Calculated properties

At the DFT-HSE06 level, Cd4ZnTe5 (I-4) shows a net magnetic moment of 0.00 μB/atom.